{"formula": "CH3C(CH)OH adsorbed on Ru/Si-terminated CsCl-type RuSi(110)", "xc": "rev-vdW-DF2", "intramolecular O–H bond length of the adsorbed species [Å]": 0.99}
{"formula": "SiI3OH adsorbed on Si-terminated hexagonal MoSi2(10-11)", "xc": "rev-vdW-DF2", "intramolecular O–H bond length of the adsorbed species [Å]": 0.99, "intramolecular O–Si bond length of the adsorbed species [Å]": 1.62, "longest silicon-iodine bond length in the adsorbate [Å]": 2.49}
{"formula": "MoO(NH2)(OH) adsorbed on Mo/N-terminated β-Mo2N(001)", "xc": "rev-vdW-DF2", "intramolecular O–H bond length of the adsorbed species [Å]": 0.98}